First-principles data

## GaGeSe (R$\bar{3}$m)
HSE results
HSE06 minimum same-k energy spacing from the lowest conduction band to the next near the conduction band minimum (up to 5 eV): 1.02 eV

## Al$_{2}$InN$_{3}$ (Cmc2$_{1}$)
HSE results
HSE06 minimum same-k energy spacing from the lowest conduction band to the next near the conduction band minimum (up to 5 eV): 2.37 eV

## ordered Sn$_{0.125}$Ge$_{0.875}$Te (R3m)
HSE results
HSE06 minimum same-k energy spacing from the lowest conduction band to the next near the conduction band minimum (up to 5 eV): 0.02 eV

## ordered InSb$_{0.5}$P$_{0.5}$ (I$\bar{4}$2d)
HSE results
HSE06 minimum same-k energy spacing from the lowest conduction band to the next near the conduction band minimum (up to 5 eV): 1.06 eV